formula & symmetry & case & method & remark & result \\
\hline
monolayer WS$_{2}$ & - & one impact of a neutral 25 eV H atom, normal incidence, impact parameter 0.49 Å to a topmost S and 1.42 Å to W at 1.6 Å below the top, T = 0 K & r²SCAN molecular dynamics & not checked against measurements; the pseudopotentials make the closest collision's repulsion too low; one trajectory, not a mean & E$_{kin}$(reflected H) 14.15 eV; E$_{f}$/E$_{i}$ of the scattered H 56.6 %; angle between the outgoing direction of the reflected H and the surface normal 61 degrees; angle between the incident and final velocities of the scattered H 119 degrees \\
thermal ALD of Rh on Rh(100) from Rh(MeCp)(chd), then O2 & - & doses: 10 Pa for 2 s then 100 Pa for 10 s, with 5 s purges, chd: 1,3-cyclohexadiene & a mean-field microkinetic model on r²SCAN+rVV10//rev-vdW-DF2 (worse than guessing on published processes) & this model missed its lab check; the model has no sink for the precursor's carbon, so any that stays limits growth; saturation is unsure, as dense layers rebuild the surface; self-limited growth & net Rh GPC at 300 °C 3.2 atoms/nm²; net Rh GPC at 400 °C 2.9 atoms/nm² \\
reaction Ru(C2H5)Cp(CO)2(g) + 71/12 O3(g) → Ru(s) + 9 CO2(g) + 13/4 H2(g) + 7/4 H2O(g) & - & - & ωB97M-V with measured sublimation enthalpies & this method missed its lab check & ΔH$_{rxn}$(298 K) -49.53 eV \\
adsorbate-free rutile-type TiO$_{2}$(110) & - & ordered monolayer of the carboxylic acid C7H6O2 (R-COOH → RCOO* + H*, R = phenyl, H* on a surface anion), 2.61 molecules/nm², 1 per cell & rev-vdW-DF2 & this kind of calculation missed its lab check; sensitive to the slab's thickness; such tilts were far too large & tail-group tilt (from surface normal) 23 degrees \\
BCl$_{3}$ adsorbed on hydroxylated α-Al$_{2}$O$_{3}$(0001), with 5.1 terminal OH and 5.1 bridging OH per nm² & - & not dissociated, surface concentration 0.73E14 cm-2 & r²SCAN+rVV10 & at best metastable, as a reacted form is lower in r2SCAN+rVV10 & adsorbate net charge from Bader analysis -0.01 e; vacuum level shift ΔE$_{vac}$ due to adsorption 0.52 eV \\
Ru2Al3 & I4/mmm & La on Ru's site, rich limits set by the pure elements or spontaneous vacancies, ignoring other compounds & RPBE on r²SCAN geometries & not checked against measurements & dissolution energy of La from bulk La (Ru-rich) 4.20 eV; dissolution energy of La from bulk La (Al-rich) 2.52 eV \\
the aqueous cleavage of the B-O bond of B(OH)2-OSi(OH)3 (a cluster model of borosilicate glass) by acid hydrolysis with H3O⁺ & - & 6 further explicit waters, etchant at 1 mol/L, associative path & B3LYP-D4/C-PCM & this method missed its lab check; probably too high, as the hydronium must stay beside the bond & G(top) − G(bottom) at 25 °C for the two points that set the ωB97M-V barrier 45.1 kJ mol⁻¹ \\
B1 PbS & - & copper interstitial defect & DD-RSH-CAM & - & nearest-neighbour distance d$_{NN}$ of Cu (neighbour: S), charge +1 2.44 Å \\
Ir_3 cluster on Si(100)-(2×1) with Cl on both dimer atoms, one apiece & - & best structure found, including reacted configurations & rev-vdW-DF2 & the same calculation in r2SCAN+rVV10 missed its lab check; an atom lies within the surface; may include a change of the surface itself; the lowest form lies wholly beneath the top layer; it reacts with the surface, and a lower structure may well be missing & cluster binding energy per atom vs. separated adatoms on the surface (positive = bound) 0.87 eV \\
zinc-blende SiC & - & magnesium atom occupying a silicon lattice site, total magnetic moment 2 μB for q = 0 and 1 μB for q = -1 & DD-r²SCAN & the carrier changes its orbital on the way; from an extrapolated curve; such barriers missed their lab check, and real ones can be far lower & classical hole-capture energy barrier from the crossing of the configuration-coordinate curves, initial charge -1 0.36 eV \\
a-GaZnO (Ga:Zn = 1:1) & - & O atom (bonded to 2 Ga and 1 Zn; 2.73 Å from the defect) at an O vacancy holding one H (charge -1; as H on metal; the missing O was bonded to 2 Ga and 1 Zn; nearest metals Ga at 1.2 Å, Ga at 1.8 Å, Zn at 2.1 Å, Ga at 3.4 Å and Ga at 3.7 Å) & LAK on r²SCAN geometries & such values missed their lab check; a learned potential made the glass; metals trap two of the electrons & ¹⁷O QCC (C_Q) 4.88 MHz \\
cubic ordered AlSb$_{0.75}$As$_{0.25}$ & P$\bar{4}$3m, #215 & potassium interstitial defect, atomically ordered alloy, each species in equilibrium with its pure elemental phase & HSE06 & a lower state may be missing; not checked against measurements & energy of defect formation with the Fermi level at the gap centre 1.45 eV; favored charge state for the Fermi level at the gap center 1 e; formation energy E$_{f}$ of the defect with charge +1 for a Fermi level at the top of the valence band 0.73 eV \\
F interstitial at the (111) twin boundary of MnP-type NiSi & - & 0.88 at/nm² of solute & LAK + Landauer transport & the same calculation in r2SCAN missed its lab check on pure metals' clean boundaries; may not be converged & excess specific resistance relative to the clean boundary 0.12 fΩ m²; RA product 1.75 fΩ m²; mean electron reflection probability 51.5 %; Landauer G/A 0.2944 ×10¹⁵ S/m² \\
an adlayer of NH2 on Al-terminated Ni2Al3(10-11) & - & 1.21 nm² cell & r²SCAN+rVV10//rev-vdW-DF2 & not checked against measurements & E$_{form}$ per adsorbate (mean, 0.8 nm⁻², reference states NH$_{3}$(g), H$_{2}$(g)) -1.73 eV; E$_{form}$ per adsorbate (mean, 4.1 nm⁻², reference states NH$_{3}$(g), H$_{2}$(g)) -1.41 eV; E$_{form}$ per adsorbate (mean, 5.8 nm⁻², reference states NH$_{3}$(g), H$_{2}$(g)) -1.25 eV; E$_{form}$ per adsorbate (mean, 8.3 nm⁻², reference states NH$_{3}$(g), H$_{2}$(g)) -1.15 eV; E$_{form}$ per adsorbate (mean, 9.9 nm⁻², reference states NH$_{3}$(g), H$_{2}$(g)) -1.06 eV \\
dangling bond on a Ga atom back-bonded to two As and one O, near the interface between Al$_{2}$O$_{3}$ and In$_{0.5}$Ga$_{0.5}$As(001) terminated by cations & - & 0.5 Å into the In0.5Ga0.5As from interface 2, the lower cation-terminated (001) face of In0.5Ga0.5As against Al2O3, total charge 0, reaction: Ga-F + H2O → Ga-OH + HF & HISS & one path at one site in one model; an end point may not be fully relaxed; more than one step, with one saddle converged; not checked against measurements & E$_{TS}$ − [E(neutral passivated site) + E(H$_{2}$O, gas)] 0.88 eV \\
OH-terminated α-cristobalite SiO$_{2}$(101) with 4.9 OH nm⁻² as single silanols & - & reaction O-H* + TiCp(OMe)3 → O-Ti(C5H5)(OMe)2* + MeOH (first ligand exchange), cell area 1.63 nm² & rev-vdW-DF2//r²SCAN+rVV10 & not checked against measurements & reactant adsorption energy (negative if bound) -1.22 eV; final-state energy with the by-product desorbed, referenced to the isolated reactants -0.70 eV; energy of reaction ΔE$_{r}$ at the most favourable site studied (reactants and products both separated) -0.96 eV; energy of reaction with all products still adsorbed, relative to the isolated reactants -1.33 eV; volatile by-product desorption energy 0.63 eV \\